Simulation summary

| compound | space group | case | functional | remark | result |
|---|---|---|---|---|---|
| initially bare α-Al2O3(1-102), after adsorbing 8.2 HBr per nm² | - | removal of one surface atom as H2O(g), 1.22 nm² cell | HSE06//r²SCAN+rVV10 | not checked against measurements; a rebuilt layer, which a real surface needn't reach; an upper bound | energy of removal at the most favourable site found, using surface ligands where any are needed 1.71 eV |
| (101) surface of α-cristobalite SiO2 with 4.9 Q³ silanols/nm² | - | band of the Si-O stretch of O bonded to Hf and Si (mixed with the O-C stretch of CH3 bonded to O; one mode per cell) at the reacting site after the step O-H* + Hf(OMe)4 → O-Hf(OMe)3* + MeOH, in-plane cell area of 1.6 nm² | r²SCAN+rVV10 | such values missed their lab check in r2SCAN+rVV10; the product may have lower forms | harmonic vibrational wavenumber ν̃ 1044 cm^-1; harmonic frequency of the deuterated isotopologue (D replacing H) 1033 cm^-1 |
| oxygen-deficient, strontium-doped HfO2 in the polar Pca21 structure (compensating vacancies on 3.12% of O sites, dopants on 6.25% of cation sites and filling adjacent cation layers one by one along the c axis) | - | mechanically free, Hf30Sr2O62 cell, lowest of the unconstrained pathways found for reversing the polarization of 32 formula units | r²SCAN | not checked against measurements | energy barrier for polarization reversal 49.6 meV per formula unit |
| amorphous In-Ga oxide (In:Ga = 1:2) | - | O atom (bonded to 4 Ga; 3.45 Å from the defect) at interstitial H (charge +1; as a hydroxyl; nearest metals Ga at 2.5 Å, In at 2.6 Å, Ga at 2.6 Å, In at 2.7 Å and In at 2.9 Å) | r²SCAN | such values missed their lab check; a learned potential made the glass | ¹⁷O C_Q -3.21 MHz; ηQ 0.63 |
| amorphous InGaZnO4 with 6.9 OH per nm² | - | band of the rock of CH3 bonded to C (mixed with the C-C stretch of CH3 bonded to C; the 3rd highest in wavenumber of 3 such; 2 modes per cell) at the reacting site before the step O-H* + O-SiH2(NHtBu)* → (O)2SiH2* + tBuNH2 (earlier: SiH2(NHtBu)2 binds at O-H and loses NHtBu as tBuNH2), 1.2 nm² cell | r²SCAN+rVV10 | such values missed their lab check in r2SCAN+rVV10; one small patch, and a learned potential made the glass | harmonic wavenumber of the lowest mode in the band 938 cm^-1; highest harmonic normal-mode frequency within the band 966 cm^-1 |
| reaction SiH3Cl* → SiH2Cl* + H* on Si-terminated tetragonal MoSi2(112) precovered with 3.6 (Cp) per nm² | - | in-plane cell area 1.65 nm² | harmonic transition-state theory on RPBE//rev-vdW-DF2 | the layer rearranges into a higher form than its reference, and a lower one may exist; the search may have missed a lower arrangement of the layer | log10(k_rev/s⁻¹) at 300 °C, per site at unit coverages 5.1; base-10 logarithm of the reaction probability per incident gas molecule at 300 °C, if not blocked by the layer -18.0 |
| the gas-phase addition Mo((CH3)3CN)2Cl2 + SiH4 → MoH(SiH3NC(CH3)3)((CH3)3CN)Cl2 | - | - | ωB97X-D3(BJ) | - | reaction entropy change ΔS at 298 K and a pressure of 1 bar -157.2 J/(mol K); change in zero-point energy on reaction 11.6 kJ mol⁻¹ |
| SiH4 adsorbed on Si-terminated CoSi2(111) precovered with 2.7 Me-amd per nm² | - | 1.49 nm² cell, Me-amd: N,N'-dimethylacetamidinate | optB88-vdW//rev-vdW-DF2 | the same calculation in rev-vdW-DF2 missed its lab check on clean surfaces; the layer rearranges into a lower form than its reference; the layer has a lower arrangement that the search missed; the clean surface's cell may differ in width | change in adsorption energy relative to the clean surface (positive = weaker binding) -0.26 eV |
| Mo | Im-3m | antimony diffusion by exchange with a vacancy, on the Mo sublattice, in a pair with one Mo vacancy | r²SCAN | - | net Bader charge of the Sb atom in the transition state -0.49 e; μ(Sb) at the transition state 0 μ_B; V_rel (saddle point) -2.0 Å^3; d_min(Sb-Mo) at the TS 2.76 Å |
| fluorinated monoclinic HfO2(-111) surface (18.3 F/nm²) | - | Si atom (bonded to H and 3 C) of intact adsorbed SiHMe3, θ = 0.76 nm⁻² | r²SCAN+rVV10 | the surface is metastable, as it has a lower form; a bond of the surface opens | Si–H bond length 1.54 Å; length of the shortest silicon–carbon bond 1.85 Å; maximum bond distance r_max(Si–C) 1.86 Å; Δz above the uppermost heavy atom of the adsorbate-free surface 1.4 Å |
| the gas-phase dissociative electron attachment e⁻ + PCl2(NiPr2) → PCl(NiPr2)⁻ + Cl | - | - | ωB97M-V//ωB97X-D3(BJ) | not checked against measurements | thermochemical threshold at 0 K 2.24 eV |
| aqueous conversion of [Bi(C2H8N2)(OH)(H2O)4]²⁺ (distorted pentagonal bipyramidal, singlet, ligand bound by 2 amine N) to [Bi(C2H8N2)(OH)(H2O)3]²⁺ (octahedral, singlet, ligand bound by 2 amine N) | - | balanced by liquid water; ligand, in any protonation state: ethylenediamine | r²SCAN-D4/SMD//B3LYP-D4 with no outer waters | not checked against measurements | ΔG°(25 °C) -5.6 kJ mol⁻¹ |
| amorphous indium gallium zinc oxide with an atomic ratio of In:Ga:Zn = 1:3:2 | - | Ga atom (bonded to 4 O; 3.27 Å from the defect) at an O vacancy (charge +2; the missing O was bonded to 1 In, 2 Ga and 1 Zn; nearest metals In at 2.0 Å, Ga at 2.3 Å, Zn at 2.4 Å, Ga at 2.4 Å and In at 2.7 Å) | LAK on r²SCAN geometries | such values missed their lab check; a learned potential made the glass; includes a lasting rearrangement of the glass | ⁷¹Ga quadrupolar coupling constant C_Q -9.9 MHz |
| AlN (space group P6_3mc) doped with 6.7×10²⁰ cm⁻³ of Ge replacing 1.39% of the Al atoms | - | neutral dopants in a periodic supercell, undoped r2SCAN lattice parameters, without SOC | TASK on r²SCAN geometries | not checked against measurements | calculated mean energy of the in-gap dopant band (majority spin, VBM = 0) 4.25 eV; calculated lowest energy of the dopant-induced majority-spin band in the gap, referenced to the top of the valence band 4.18 eV; calculated top of the majority-spin in-gap impurity band relative to the VBM 4.28 eV; filling fraction of the dopant-induced majority-spin band in the gap 100 %; projection of the spin-up (majority) in-gap impurity band onto the Ge atom 36 %; contribution from the neighbours of Ge to the impurity band in the band gap (majority spin) 51 % |
| gaseous AsOBr2 | - | name: dibromooxoarsenic | G0W0@ωB97X-D3(BJ)//ωB97X-D3(BJ) | not checked against measurements | vertical ionization energy from occupied level 13 (counted from the HOMO, degenerate levels as one) 14.5 eV; vertical ionization energy from occupied level 14 (counted from the HOMO, degenerate levels as one) 14.6 eV; vertical ionization energy from occupied level 15 (counted from the HOMO, degenerate levels as one) 18.8 eV; vertical ionization energy from occupied level 16 (counted from the HOMO, degenerate levels as one) 19.3 eV; vertical ionization energy from occupied level 17 (counted from the HOMO, degenerate levels as one) 24.7 eV; vertical ionization energy from occupied level 18 (counted from the HOMO, degenerate levels as one) 25.4 eV |
| clean Si0.5Ge0.5(100) p(2×2) with asymmetric dimers | - | etch step (*Ge)(*GeCl)(*Si)SiCl → (*Ge)(*Si)SiCl2 + *Ge (Cl moving from its neighbour; once the site has reacted with 1 Cl2), simulation cell of 1.22 nm² | transition-state theory on RPBE//r²SCAN+rVV10 | r2SCAN+rVV10 missed its lab check on barriers; one random arrangement of the alloy | common logarithm of the barrier-crossing rate coefficient in s⁻¹ at 25 °C -8.8; common logarithm of the barrier-crossing rate coefficient in s⁻¹ at 250 °C 0.5; common logarithm of the barrier-crossing rate coefficient in s⁻¹ at 600 °C 5.5 |